First-principles data

palladium platinum sulfide PdPtS2 [Pmmm, No. 47], at 300 kelvin / r²SCAN / lattice contribution to the thermal conductivity parallel to a: 44 W/m·K / LTC along the b-axis: 70 W/m·K / c-axis lattice thermal conductivity: 42 W/m·K
KVO2(SO4) [P2_12_12_1, No. 19] / r²SCAN / largest linear electro-optic coefficient: 0.54 pm/V / largest product of the cubed refractive index and the Pockels coefficient: 3.10 pm/V / max. EO figure of merit n³r/εr (εr parallel to the field): 0.44 pm/V
potassium gold fluoride KAuF4 [I4/mcm, No. 140], conduction-band electrons / r2SCAN+SOC / thermoelectric power at 600 K and a carrier density of 1e+18 cm⁻³: -804 μV K⁻¹ / thermoelectric power at 600 K and a carrier density of 1e+19 cm⁻³: -606 μV K⁻¹ / thermoelectric power at 600 K and a carrier density of 1e+20 cm⁻³: -407 μV K⁻¹ / thermoelectric power at 600 K and a carrier density of 1e+21 cm⁻³: -210 μV K⁻¹
Ga2TeSe4 [I4/m, No. 87], at 300 kelvin / r2SCAN+rVV10 / frequency ω at which the normalized cumulative κL reaches 50%: 40 1/cm / frequency ω at which the normalized cumulative κL reaches 90%: 104 1/cm